Computed values

We ran r2SCAN+U on BMoO3 (Cmcm, #63) and found that its formation energy is -2.33 eV/atom.
We ran r2SCAN+rVV10 on O3PbPt (R-3, #148) and found that its volume is 15.5 Å3/atom.
We ran HSE06 on Ba$_2$LaAs$_2$Cl (Pmmn) and found that its theoretical minimum vertical gap between the valence and conduction bands is 0.90 eV, its calculated density is 4.85 g cm⁻³ and its formation energy ΔE$_{cp}$ relative to the most competing phases is 44 meV per atom.
We ran PBE0 on Ra2LuPaO6 (Fm-3m) and found that its formation energy is -3.44 eV/atom.
We ran r2SCAN on SnBiAsTe (R3m) and found that its formation energy is -0.14 eV/atom.
When Ge9Si (I-4) is calculated with r2SCANh, the theoretical minimum vertical gap between the valence and conduction bands is 1.23 eV, the theoretical SOC-corrected band gap is 0.89 eV, the calculated density is 5.07 g cm⁻³ and the formation energy ΔE$_{cp}$ relative to the most competing phases is 2 meV per atom.
We ran RPBE on Pb4Bi2Te (R-3m) (compare: mixture) and found that its RPBE band gap is 0.00 eV.
When Ca$_3$Ga$_4$O$_9$ (Cmm2) is calculated with r2SCAN, the incompressibility is 104 GPa.
We ran r2SCAN on ZnGa$_2$Ge$_2$O$_8$ (Cmce) and found that its volume is 10.5 Å3/atom.
When cubic AgIn$_5$S$_8$ is calculated with r2SCAN+rVV10, the calculated density is 4.90 g cm⁻³, the formation energy ΔE$_{cp}$ relative to the most competing phases is -20 meV per atom and the cohesive energy is 3.64 eV/atom. Measurements on Ag0.5In2.5S4 (alloy, spinel, Fd-3m) find a density of 4.92 g/cm³ (X-ray density).
We ran r2SCAN on NaLiZnS$_2$ (P3m1) and found that its G is 28.2 GPa and its Young's modulus is 70.2 GPa.
We ran Boltzmann equation in the hybrid HSE06 on 2H-LiTaSe$_2$ (temperature: 300) and found that its mean phonon thermal conductivity at 300 K from Boltzmann transport with the HSE06 hybrid functional is 8.53 W m-1 K-1, its min. principal κ$_L$ (300 K, BTE, HSE06) is 2.44 W m-1 K-1, its anisotropy factor κ$_{lat}$(max)/κ$_{lat}$(min) at T = 300 K from the BTE with the HSE06 hybrid functional is 4.74, its mean ratio of phonon linewidth to phonon frequency at 300 K from the Boltzmann equation with HSE06 force constants is 2.34 % and its relative coherence contribution to the lattice thermal conductivity at 300 K (BTE, HSE06) is 1.10 %.
We ran Boltzmann equation in r2SCAN on KBeHCl$_2$ (Pnma) (temperature: 300) and found that its mean relative phonon linewidth at 300 K (BTE, r2SCAN) is 8.47 %.
When Li$_2$PtIn (P6$_3$/mmc) is calculated with r2SCAN, the photon-energy span of the hyperbolic band is 0.00 eV, the chroma is 11, the L* colour parameter is 82, the a* value is -1, the b* color value (+ yellow, − blue) is 11 and the smallest principal value of ħω_p is 4.95 eV.
We ran r2SCAN+rVV10 on IrSiS (P21/c) and found that its G is 104 GPa and its Young's modulus is 261 GPa.
We ran phonons at Γ and the response to a field (r2SCAN+rVV10) on AgZnAuSiTe4 (I-4) (temperature: 300, bands: hse06, carriers: electrons, doping: 19) and found that its static dielectric constant used in AMSET is 14.1 and its effective polar optical phonon energy is 11 meV.
We ran r2SCANh on LaBiTc$_2$O$_{10}$ (P1) and found that its theoretical minimum vertical gap between the valence and conduction bands is 3.31 eV, its theoretical SOC-corrected band gap is 3.25 eV, its calculated density is 5.30 g cm⁻³ and its formation energy ΔE$_{cp}$ relative to the most competing phases is 9 meV per atom.
We ran r2SCAN on Cs2YbCdF6 (Fm-3m) and found that its volume is 18.8 Å3/atom.
When CuPtO$_2$ (Pmna) (temperature: 300) is calculated with r2SCAN+U (remark: without scattering by spins), the largest eigenvalue of κ$_{lat}$ (r2SCAN+U, phonon BTE, T = 300 K) is 56.63 W m-1 K-1, the κ$_l$,avg (300 K, isotopically pure, BTE, r²SCAN+U) is 52.48 W m-1 K-1, the κ$_L$ along a at 300 K (BTE, r2SCAN+U) is 56.63 W m-1 K-1, the lattice thermal conductivity along the b axis at 300 K (BTE, r2SCAN+U) is 41.65 W m-1 K-1 and the c-axis lattice thermal conductivity at 300 K from the Boltzmann transport equation with r2SCAN+U is 55.71 W m-1 K-1.
We ran r2SCAN on the (011) surface of Cs2RbHf3Ge3SbO16 (Pc) (remark: may be polar) and found that its γ$_{surf}$ is 0.84 J/m².
We ran r2SCAN on BeAlAsTe (R3m) and found that its incompressibility is 67 GPa.
When Mg$_2$Ni$_4$Cr$_3$Mo$_3$O$_{24}$ (Amm2) (gap: HSE06, wavelength: 193, period: 100, width: 30, height: 150) is calculated with Meep, on r2SCAN with the gap of HSE06, the ER of the wire-grid polarizer (WGP) at 193 nm is 34.5 dB and the transmittance of the wire-grid polariser at a wavelength of 193 nm is 29 %.
When a (332)-oriented Ru$_3$Ge$_4$As$_3$ surface (Im$\bar{3}$m) is calculated with r2SCAN, the vacuum work function is 4.60 eV.
We ran r2SCAN+rVV10 on Nb4PTe4 (Pbam) and found that its net magnetic moment μ is 0.00 μ_B/atom.
When La$_4$Sc$_3$AlO$_{12}$ (P$\bar{1}$) is calculated with r2SCAN, the incompressibility is 170 GPa.
When ErHg$_3$ (P6$_3$/mmc) is calculated with r2SCAN, the r2SCAN plasma frequency is 5.52 eV, the ρ(300 K) for 8 nm × 8 nm wire from r2SCAN is 39.1 μΩ cm, the ρ$_{ph}$(77 K) from Ziman's formula with r2SCAN is 5.78 μΩ cm, the electron mean free time in the Drude model at 300 K is 6.5 fs, the temperature coefficient of resistivity (TCR) due to electron-phonon scattering at 300 K, calculated with r2SCAN is 0.338 % per K and the ratio of the largest to the smallest principal resistivity calculated with r2SCAN is 1.03.
We ran r2SCAN on a (201)-oriented V$_2$BeSi$_3$ surface (C222$_1$) and found that its γ$_{surf}$ is 2.26 J/m².
We ran r2SCAN on ScBeB4 (Cmmm) and found that its net magnetic moment μ is 0.00 μ_B/atom.
We ran r2SCAN on LuCuO$_2$ (R$\bar{3}$m) and found that its G is 40 GPa and its Young's modulus is 108 GPa.
We ran HSE06 on SnGeAs3P (P2) and found that its formation energy is -0.01 eV/atom.
When a (3$\bar{1}$$\bar{2}$1)-oriented Zn$_3$BeSi$_2$O$_8$ surface (R3) is calculated with r2SCAN, the γ$_{surf}$ is 1.25 J/m².
We ran r2SCAN on a (010)-oriented Rb$_2$BrCl$_5$ surface (P2$_1$/m) and found that its γ$_{surf}$ is 0.10 J/m².